Simulation summary

According to ωB97X-D3(BJ), gaseous Se(vinyl)2 (name: divinylselenium) has a zero-point vibrational energy of 2.338 eV. According to CCSD(T)//ωB97X-D3(BJ), the gas-phase dissociation BMe2Cl → BMeCl + CH3 (remark: not checked against measurements) has a 0 K bond dissociation energy of 4.45 eV.